Y2Ni3Cu in P63/mmc, neutral Y vacancy, 36-atom supercell, referenced to the pure elements | r²SCAN+rVV10 (remark: doubtful: it includes the strain energy of another functional's geometry) | defect formation energy 0.56 eV
FrRbK2BrCl3 in Pm | MS1 | volume 38.3 Å³ per atom
chalcopyrite BeGeN2 | DFT (PBEsol) | bulk modulus 202 GPa
Ti4CO in I41md | r2SCAN meta-GGA | energy of formation -1.41 eV per atom
Rh2NiAl in P4/mmm, neutral N interstitial, 32-atom cell | HSE06 hybrid DFT | density of states within about 0.4 eV of the Fermi level 0.605 states/eV per atom
Ti4CuSi4 in C2/m, neutral Ti interstitial, supercell of 27 atoms | HSEsol | density of states within about 0.4 eV of the Fermi level 0.361 states/eV per atom
CrFe4Al6 in Immm | MACE-MPA-0 (machine-learned potential) | transverse speed of sound in a polycrystal 3.215 km/s | elastic Debye temperature 452.6 K
(11-20) delafossite copper aluminum oxide surface in R-3m, 5.7 Å thick layer | r²SCAN-L | theoretical band gap 1.78 eV
TiFeCuAl in F-43m | PET-OMat-S (machine-learned potential) | longitudinal speed of sound in a polycrystal 5.779 km/s | transverse speed of sound in a polycrystal 2.993 km/s | elastic Debye temperature 423.3 K
Ti3C2Si in P63/mmc, substitutional Sb impurity at the Si site, 1 out of 8 | r²SCAN+SOC | density of states within about 0.4 eV of the Fermi level 0.305 states/eV per atom
SrVP2O8 in C2/m, neutral Sr vacancy, 48-atom cell | PBEsol+DMFT | largest lasting moment of a d shell in the paramagnet 1.001 μB | largest instantaneous moment of a d shell 1.608 μB
(110) Ta8Ni surface in I4/mmm, 13.5 Å thick layer | EAM (force field) | surface energy 2.03 J/m²